At the optB86b-vdW level, a bilayer of GaSe-type Ga2SeTe (Te-Ga-Ga-Se from the bottom) on ZrSe2 in AbC CaaC stacking (sites lettered from the bottom, anions in capitals, strained to a common lattice) (remark: not checked against measurements; rough, as the gap is nearly or fully closed; sensitive to the choice of valence shells) shows an energy relative to AbC AbbA stacking of 87.33 meV per unit cell and a vdW gap d_vdW (atomic plane to atomic plane) of 3.825 angstrom.

At the LDA level, a bilayer of GaSe-type Ga2SSe (Se-Ga-Ga-S from the bottom) on HfS2 midway between AbC AbbA and AbC BccB stacking (sites lettered from the bottom, anions in capitals, strained to a common lattice) (remark: not checked against measurements) shows an energy relative to AbC AbbA stacking of 21.12 meV per unit cell, a vdW gap d_vdW (atomic plane to atomic plane) of 3.092 angstrom and an electrostatic potential difference (vacuum above minus vacuum below) of -113.1 mV.

At the rev-vdW-DF2 level, a bilayer of GaSe-type GaInS2 (S-In-Ga-S from the bottom) on ZrS2 in AbC BccB stacking (sites lettered from the bottom, anions in capitals, strained to a common lattice) (remark: not checked against measurements) shows an energy relative to AbC AbbA stacking of 14.21 meV per unit cell, a vdW gap d_vdW (atomic plane to atomic plane) of 3.042 angstrom, an electrostatic potential difference (vacuum above minus vacuum below) of 365.9 mV, a wavenumber of the rigid-layer shear mode of 13.5 cm⁻¹ and a LB mode frequency (rigid-layer approximation) of 33.7 cm⁻¹.

According to optB86b-vdW, a bilayer of GaSe-type GaInSe2 (Se-Ga-In-Se from the bottom) on ZrSe2 midway between AbC AbbA and AbC BccB stacking (sites lettered from the bottom, anions in capitals, strained to a common lattice) (remark: not checked against measurements; sensitive to the choice of valence shells) has an energy relative to AbC AbbA stacking of 28.05 meV per unit cell and a vdW gap d_vdW (atomic plane to atomic plane) of 3.215 angstrom.